Calculated properties

r²SCAN on HSE06 geometries predicts that Os_Si in α-quartz SiO2 (charge +2, spin 1, about C2 symmetry, nucleus: Si with 4 O at 1.58 to 1.74 Å, 3.25 Å from the atom with the most spin, mean of 2 alike) (remark: the ground state is unsure; the isotropic part lacks core polarization) has an isotropic part of the ²⁹Si hyperfine tensor of -6.29 MHz and a silicon-29 dipolar hyperfine coupling constant (A∥ − A_iso)/2 of -1.08 MHz. PBEsol on HSE06 geometries gives Cd on Si's site in 4H-SiC [P63mc] (4H polytype, charge +1, spin 3/2, on the hexagonal site of Si, about C3v symmetry, nucleus: Si with 4 C at 1.86 to 1.89 Å, 1.86 Å from the atom with the most spin, mean of 6 alike) (remark: the isotropic part lacks core polarization) an isotropic part of the ²⁹Si hyperfine tensor of 4.87 MHz and a silicon-29 dipolar hyperfine coupling constant (A∥ − A_iso)/2 of -0.40 MHz. DD-PBE0 on HSE06 geometries gives Pt on Si's site next to Sb on Si's site in diamond cubic Si [Fd-3m] (charge 0, spin 1/2, about Cs symmetry, nucleus: Si with 4 Si at 2.35 to 2.37 Å, 3.85 Å from the atom with the most spin, mean of 2 alike) (remark: the isotropic part lacks core polarization) an isotropic part of the ²⁹Si hyperfine tensor of -35.9 MHz and a silicon-29 dipolar hyperfine coupling constant (A∥ − A_iso)/2 of -4.68 MHz. PBEsol on HSE06 geometries gives Hf on Si's site next to interstitial O in beta-Si3N4 [P63/m] (charge -1, spin 1/2, about C1 symmetry, nucleus: Si with 4 N at 1.70 to 1.74 Å, 2.98 Å from the atom with the most spin) (remark: this charge is never the stable one; the isotropic part lacks core polarization) an isotropic part of the ²⁹Si hyperfine tensor of 12.9 MHz and a silicon-29 dipolar hyperfine coupling constant (A∥ − A_iso)/2 of -1.01 MHz. HSE06 hybrid DFT predicts that the N_O-N_O associate in sinoite (Si2N2O) (charge -1, spin 1/2, about Cs symmetry, nucleus: Si with 1 O at 1.62 Å and 3 N at 1.72 to 1.73 Å, 3.14 Å from the atom with the most spin, mean of 2 alike) (remark: this charge is never the stable one; the isotropic part lacks core polarization) has an isotropic part of the ²⁹Si hyperfine tensor of 1.01 MHz and a silicon-29 dipolar hyperfine coupling constant (A∥ − A_iso)/2 of -0.42 MHz. DD-PBE0 on HSE06 geometries gives the Ti_Hf-P_Si associate in zircon-type HfSiO4 (charge 0, spin 1/2, about C2v symmetry, nucleus: Si with 4 O at 1.63 Å, 3.5 Å from the atom with the most spin, mean of 2 alike) (remark: the isotropic part lacks core polarization) an isotropic part of the ²⁹Si hyperfine tensor of -4.32 MHz and a silicon-29 dipolar hyperfine coupling constant (A∥ − A_iso)/2 of -0.59 MHz. HSE06 hybrid DFT predicts that Y on Si's site in zinc-blende SiGe [F-43m] (an ordered alloy, charge 0, spin 1/2, about Cs symmetry, nucleus: Si with 4 Ge at 2.38 to 2.41 Å, 5.28 Å from the atom with the most spin, mean of 2 alike) (remark: sensitive to the k-mesh; the isotropic part lacks core polarization) has an isotropic part of the ²⁹Si hyperfine tensor of -4.90 MHz and a silicon-29 dipolar hyperfine coupling constant (A∥ − A_iso)/2 of -0.52 MHz. HSE06 hybrid DFT predicts that the W_Hf-Si_Hf associate in monoclinic HfO2 (charge -1, spin 1/2, about C1 symmetry, nucleus: Si with 3 O at 1.67 to 1.70 Å, part of the defect, 4.2 Å from the atom with the most spin) (remark: may be spin-contaminated; the isotropic part lacks core polarization) has an isotropic part of the ²⁹Si hyperfine tensor of 1749 MHz and a silicon-29 dipolar hyperfine coupling constant (A∥ − A_iso)/2 of 59.3 MHz.